At the rev-vdW-DF2 level, Mo(N(CH3)2)4 adsorbed on Mo(111) (remark: this method missed its lab check on binding energies) shows a free energy of adsorption with harmonic vibrational contributions at 200 °C and 10 Pa of -1.85 eV, a free energy of adsorption with harmonic vibrational contributions at 300 °C and 10 Pa of -1.49 eV and a free energy of adsorption with harmonic vibrational contributions at 400 °C and 10 Pa of -1.14 eV.
According to rev-vdW-DF2, CH3CH(CH3)CH2CH(CH3)CH3 adsorbed on Ru(10-11) (remark: this method missed its lab check on binding energies) has a free energy of adsorption with harmonic vibrational contributions at 200 °C and 10 Pa of 0.43 eV, a free energy of adsorption with harmonic vibrational contributions at 300 °C and 10 Pa of 0.68 eV and a free energy of adsorption with harmonic vibrational contributions at 400 °C and 10 Pa of 0.94 eV.
At the rev-vdW-DF2 level, H2 on (110)-oriented tetragonal MoSi2 with a mixed Mo/Si terminating layer (remark: this method missed its lab check on binding energies) shows a free energy of adsorption with harmonic vibrational contributions at 200 °C and 10 Pa of 0.36 eV, a free energy of adsorption with harmonic vibrational contributions at 300 °C and 10 Pa of 0.56 eV and a free energy of adsorption with harmonic vibrational contributions at 400 °C and 10 Pa of 0.75 eV.